Simulation summary

PBEsol ΔSCF on r2SCAN+rVV10 geometries gives a surface Ge atom (bonded to H and 3 Ge; 2.8 Å below the adsorbate-free surface's top heavy atom) beside reacted F2 (split into 2 × F (on Si)) on Si0.5Ge0.5(100) passivated with OH on the Si end and H on the Ge end of every dimer, switching sides from one dimer to the next in the row (coverage 0.82 per nm²) (remark: one random arrangement of the alloy; a 3p hole stands in for the 3d one; other products may be lower) a BE(Ge 3d5/2) relative to E_vac of the surface prior to adsorption (single-line experimental calibration) of 33.29 eV and a Ge 3d5/2 core-level shift with respect to the substrate line of -0.08 eV.
HSE06 ΔSCF on r2SCAN+rVV10 geometries predicts that a surface Ge atom (bonded to 3 Ge, and to N of the adsorbate; 0.5 Å below the adsorbate-free surface's top heavy atom) beside intact adsorbed trisilylamine on bare Ge(100), with buckled dimers (p(2×2)) (coverage 0.78 per nm²) (remark: its lab check passed, but had no case like this; a 3p hole stands in for the 3d one; at best metastable, as a reacted form is lower) has a BE(Ge 3d5/2) relative to E_vac of the surface prior to adsorption (single-line experimental calibration) of 34.34 eV and a Ge 3d5/2 core-level shift with respect to the substrate line of 0.52 eV.